First-principles data

rev-vdW-DF2 predicts that the conversion of adsorbed AlH₂ and adsorbed NiCl₂ into adsorbed AlH₂Cl and adsorbed NiCl on Al/Ni-terminated NiAl(110) (remark: the saddle is only one stage's, and another may be higher; DFT didn't follow the whole path) has a TS Ni···Cl distance (bond cleavage) of 2.17 angstrom, a transition-state Al–Cl distance for the bond being formed of 2.48 angstrom, a transition-state imaginary-mode wavenumber with immobile slab atoms, sign dropped of 26 cm^-1, a net Bader charge on the adsorbate in the activated complex of -0.67 e and a zero-point energy contribution to the forward activation barrier of -0.01 eV.